According to r²SCAN, a neutral Si-site vacancy (VSi) in Ba3Ge2Si2 [Immm] (supercell size: 35 atoms) has a density of states within about 0.4 eV of the Fermi level of 0.413 states/eV per atom. At the HSE06 level, Ni2AuInSb [P3m1] shows a density of states within about 0.4 eV of the Fermi level of 0.320 states/eV per atom. At the r2SCAN+D3(BJ) level, Sr4Cu15AgAs8 [Cm] shows a density of states within about 0.4 eV of the Fermi level of 0.216 states/eV per atom. According to AM05, Ta at the Au position (TaAu) in A15 Ti3Au (site fraction 1/8) has a density of states within about 0.4 eV of the Fermi level of 1.263 states/eV per atom. At the HSE06 level, Nb2Ir9Rh [P4/mmm] shows a density of states within about 0.4 eV of the Fermi level of 0.570 states/eV per atom. According to r2SCAN+rVV10, neutral interstitial Li (Li_i) in Li2NiCuO4 [P2/m] (supercell size: 32 atoms) has a density of states within about 0.4 eV of the Fermi level of 0.224 states/eV per atom. At the HSE06 level, Pb at the Ge position (PbGe) in Pd6Ge2As [P31m] (site fraction 1/12) shows a density of states within about 0.4 eV of the Fermi level of 0.194 states/eV per atom. According to rVV10, neutral antisite I on the Cl sublattice (ICl) in ZrI2Cl [Amm2] (supercell size: 32 atoms) has a density of states within about 0.4 eV of the Fermi level of 0.596 states/eV per atom. According to HSE06, Pb substituting for V in MgV2O4 [I41/amd] (1 in 8) has a density of states within about 0.4 eV of the Fermi level of 0.150 states/eV per atom, a spin polarisation near the Fermi level of 26.95 %, a net spin moment of the cell of 1 μB and a largest spin moment on one atom of 1.644 μB. At the r2SCAN+rVV10 level, neutral antisite Rh on the Zr sublattice (RhZr) in Zr2TiRh3 [Immm] (supercell size: 36 atoms) shows a density of states within about 0.4 eV of the Fermi level of 0.548 states/eV per atom. According to PBEsol+SOC, P substituting for C in rock-salt NbC [Fm-3m] (1 in 16) has a density of states within about 0.4 eV of the Fermi level of 0.346 states/eV per atom. According to r2SCAN+D3(BJ)-ATM, P at the Te position (PTe) (site 4 of 5) in Pt5S2Se3Te5 [P3m1] (site fraction 1/15) has a density of states within about 0.4 eV of the Fermi level of 0.275 states/eV per atom. At the PBEsol level, TaNb2Ge6 [C222] shows a density of states within about 0.4 eV of the Fermi level of 0.342 states/eV per atom, a shear modulus (Hill average) of 117.8 GPa, a Young's modulus (Hill average) of 284.3 GPa, a Poisson's ratio (Hill average) of 0.207, a longitudinal speed of sound in a polycrystal of 5.840 km/s and a transverse speed of sound in a polycrystal of 3.551 km/s. At the rMS-RPBEl level, C substituting for N in Np2NSb [R-3m] (25% C) shows a density of states within about 0.4 eV of the Fermi level of 2.288 states/eV per atom, a spin polarisation near the Fermi level of 72.99 %, a net spin moment of the cell of 29.25 μB and a largest spin moment on one atom of 3.545 μB. According to vdW-DF3-opt2, Sn at the In position (SnIn) (site 1 of 2) in Au2In2BiSb [P-4m2] (25% Sn-doped) has a density of states within about 0.4 eV of the Fermi level of 0.443 states/eV per atom. According to HSEsol, Au4InSb [P2/c] has a density of states within about 0.4 eV of the Fermi level of 0.307 states/eV per atom.